CuRhNiBa (R3m, rhombohedral) was studied in DFT-r2SCAN, where its ρλ along the worst axis equals 116 ×10⁻¹⁶ Ω m².
Within DFT-HSE06, Pt$_2$BiSe$_3$ (P$\bar{3}$m1, trigonal) is found to have a calculated band gap with SOC of 0.00 eV.
Within DFT-r2SCAN, GaMoNb$_3$ (Imma, orthorhombic) is found to have a reflectance at a wavelength of 450 nm of 58 %, a reflectance at a wavelength of 550 nm of 64 %, a reflectance at a wavelength of 633 nm of 64 % and a reflectance at a wavelength of 650 nm of 64 %.
Within r2SCAN+rVV10, BiAcLaN (P4/nmm, tetragonal) is found to have a m$_h$* (ab plane) of 3.7 m₀ and a hole effective mass along the c axis of 0.18 m₀.
BaSrAg2As2 (P-3m1) was studied in r2SCAN+rVV10, where its absolute value of the nuclear quadrupole coupling constant of arsenic equals 73.2 MHz and its maximum arsenic nuclear quadrupole resonance (NQR) frequency equals 36.6 MHz.
IrCa$_2$O$_4$ (I4$_1$/acd, tetragonal) was studied in DFT-r2SCAN, where its mean atoms-in-molecules (AIM) basin volume for Ca equals 12.0 Å^3, its mean atoms-in-molecules (AIM) basin volume for Ir equals 11.7 Å^3 and its mean atoms-in-molecules (AIM) basin volume for O equals 13.1 Å^3.
NiCa$_3$Sr (Pm$\bar{3}$m, cubic) was studied in DFT-r2SCAN, where its absorption cross section per particle volume (C$_{abs}$/V) for a small sphere immersed in water, 400 to 700 nm equals 46 μm²/μm³ and its absorption cross section per particle volume (C$_{abs}$/V) for a small sphere immersed in water, 700 to 1350 nm equals 7.2 μm²/μm³.
Within DFT-r2SCAN, AuLaSi$_2$ (Cmcm, orthorhombic) is found to have an interband ε$_2$ at 0.5 eV of 66, an interband ε$_2$ at 0.75 eV of 52, an interband ε$_2$ at 1 eV of 38, an interband ε$_2$ at 1.25 eV of 28, an interband ε$_2$ at 1.5 eV of 22 and an interband ε$_2$ at 2 eV of 18.
Within r2SCAN+rVV10 shifted to the HSE06 gap, USe₂I₂ (No. 2) is found to have a RI at 589 nm (14° from the c axis) of 2.39, a refractive index at 589 nm in a direction 24° from the b axis of 2.57 and a refractive index at 589 nm for light polarized at 59° to a of 2.64.
IrCsHBr$_6$ (P1, triclinic) was studied in DFT-HSE06, where its highest Ir on-site moment magnitude within atom-centered spheres equals 0.53 Bohr magnetons.
Al$_3$IrSc$_4$ (Pmmm, orthorhombic) was studied in DFT-r2SCAN, where its mean atoms-in-molecules (AIM) basin volume for Sc equals 11.6 Å^3, its mean atoms-in-molecules (AIM) basin volume for Ir equals 29.8 Å^3 and its mean atoms-in-molecules (AIM) basin volume for Al equals 23.8 Å^3.
Within DFT-HSE06, K$_2$PtN$_4$O$_8$Cl$_2$ (P2$_1$/c, monoclinic) is found to have a calculated bandgap of 3.3 eV.